Calculated properties

Task: estimate the r2SCAN-L result for CoSn [Pm-3m, cubic].
Answer: DOS near EF (about ±0.2 eV) 0.668 states/eV per atom, average Fermi velocity 3.134 10⁵ m/s, spin polarisation in the vicinity of the Fermi level -40.48 % and maximum site-projected spin moment 0.979 μ_B

Q: What does PET-OMat-S (machine-learned potential) give for TaPt6Sn [P4/mmm, tetragonal]?
A: The heat of formation is -0.5 eV per atom.

Q: What does HSE give for Al7As4Sb3 [R3, rhombohedral] (+0.8% uniaxial strain along [0001])?
A: The conduction-band effective mass is 0.32 m_e.

Q: What does HSE give for SrLaAgSe3 [C2/m, monoclinic] (+1.5% biaxial strain in the (010) plane)?
A: The a is 19.10 Å, the unit-cell edge length b is 4.209 Å, the unit-cell parameter c is 8.850 Å, the mass density is 5.498 g/cm³, the ⟨dNN⟩ is 2.899 Å and the shortest bond length from Ag to its first coordination sphere is 2.712 Å.

Q: What does HSE06+D3(BJ) give for TeSe3O8 [Pm, monoclinic] (+1% uniaxial strain along [010])?
A: The calculated lowest direct bandgap is 4.820 eV and the median optical transition energy E_med is 8.113 eV.

Q: What does HSE give for Zr3Nb3Ir2 [Pmm2, orthorhombic]?
A: The calculated energy band gap is 0.0 eV.

Q: What does HSE give for La2Nb2SiO9 [C2/m, monoclinic]?
A: The calculated lowest direct bandgap is 1.146 eV.

Q: What does GGA-PBEsol give for RuAl3Co2 [P3m1, trigonal]?
A: The power reflection coefficient at 589 nm is 72.18 %, the index of refraction at 589 nm is 2.749, the imaginary part of the refractive index at 589 nm is 5.046, the index of refraction at 193 nm is 0.723 and the imaginary part of the refractive index at 193 nm is 2.230.

Q: What does WC give for B2 PtAl?
A: The DOS near EF (about ±0.2 eV) is 0.336 states/eV per atom and the average Fermi velocity is 9.424 10⁵ m/s.

Q: What does LDA give for Nb6MoRu [I4/mmm, tetragonal] (+1.2% shear strain between [110] and [001])?
A: The DOS near EF (about ±0.2 eV) is 0.651 states/eV per atom.

Task: estimate the LDA result for xenon (Xe) [Im-3m, cubic].
Answer: mean atomic volume 50 Å³/atom

Task: estimate the r²SCAN result for Mg2ScTaO6 [R3, rhombohedral].
Answer: heat of formation -3.3 eV per atom

Q: What does LAK give for Ta2CuCS2 [P3m1]?
A: The heat of formation is -0.8 eV per atom.

Q: What does PET-OMat-S (machine-learned potential) give for Hf4NbSe5Te5 [P3m1, trigonal] (remark: doubtful: it includes the strain energy of another functional's geometry)?
A: The heat of formation is -1.0 eV per atom.

Q: What does optB88-vdW give for C40 vanadium disilicide [P6222, hexagonal] (+1% biaxial strain in the (11-20) plane, other dimensions held)?
A: The calculated energy band gap is 0.0 eV.
When unstrained VSi2 (P6222) is measured, the band gap is 0 eV (a metal, no gap).

Q: What does PET-OMat-S+D3(BJ) (machine-learned potential) give for AlGaN2 [P3m1, trigonal]?
A: The Voigt–Reuss–Hill shear modulus is 117.5 GPa, the isotropic Young's modulus in the Voigt–Reuss–Hill (VRH) scheme is 292.3 GPa, the elastic constant C11 is 366.9 GPa, the elastic constant C12 is 123.4 GPa, the elastic constant C13 is 87.10 GPa and the elastic constant C33 is 381.3 GPa.

Q: What does PBEsol+D3 give for K5AgO2Se [P4/mmm, tetragonal] (remark: doubtful)?
A: The reciprocal of the direction-averaged inverse hole effective mass is 2.148 m_e.

Task: estimate the GGA-PBEsol result for ZrVFe3Co [R3m, rhombohedral] (on the lattice of ZrNbFe3Co) (remark: doubtful).
Answer: ⟨dNN⟩ 2.502 Å and average distance from the V site to its 16 nearest neighbors 2.839 Å

Q: What does GGA-PBEsol give for Sc5Co4Pb [P4/mmm]?
A: The a is 3.076 Å, the unit-cell parameter c is 17.39 Å, the mass density is 6.739 g/cm³ and the ⟨dNN⟩ is 2.696 Å.

Q: What does LDA give for Ca3GeO5 [P-43m] (-1.5% biaxial strain in the (001) plane)?
A: The strain energy per atom is 1.877 meV/atom and the mean in-plane stress (negative in compression) is -1.471 GPa.

Q: What does optB88-vdW give for yttrium monocarbide (YC) [P63/mmc, hexagonal]?
A: The DOS near EF (about ±0.2 eV) is 1.072 states/eV per atom, the average Fermi velocity is 2.912 10⁵ m/s and the energy difference ΔE with respect to the Cmcm phase is 181.2 meV/atom.

Q: What does GGA-PBEsol give for KIn2TiCl6 [R3, rhombohedral]?
A: The a is 7.445 Å, the unit-cell parameter c is 17.99 Å, the mass density is 3.054 g/cm³ and the ⟨dNN⟩ is 2.599 Å.

Task: estimate the HSE result for La2Mn2O5 [Pbam] (on the lattice of La2Cu2O5).
Answer: maximum site-projected spin moment 3.956 μ_B

Task: estimate the r²SCAN result for RuNi3Co2 [P3m1, trigonal].
Answer: DOS near EF (about ±0.2 eV) 1.146 states/eV per atom, spin polarisation in the vicinity of the Fermi level -48.53 % and maximum site-projected spin moment 1.950 μ_B